Task: estimate the DFT (PBEsol) result for Cl diffusion along the Σ5 (210)[001] symmetric tilt grain boundary in fcc Cu (remark: the same calculation in r2SCAN missed its lab check).
Answer: vacancy-mediated migration barrier of substitutional Cl on Cu sites along [001], as an Cl–vacancy pair 0.99 eV, vacancy-mediated migration barrier of substitutional Cl on Cu sites along [1-20], as an Cl–vacancy pair 1.39 eV and activation energy for migration of the Cl interstitial or interstitialcy along [001] 0.61 eV